Computed values

We ran rev-vdW-DF2 on the band of the antisymmetric W-F stretch of F bonded to W (mixed with the motion of the slab's own bonds; the higher in wavenumber of 2 such; 2 modes per cell) at the reacting site after the step O-SiMe3* + WF6 → O-WF5* + SiMe3F (earlier: SiMe3(NMe2) binds at O-H and loses NMe2 as HNMe2) on α-cristobalite SiO2(101) with 4.9 single silanols per nm² (1.6 nm² cell) (remark: such values missed their lab check in r2SCAN+rVV10; the product may have lower forms; less sure, as it couples to atoms that were held) and found that its intensity-weighted mean harmonic frequency is 658 1/cm.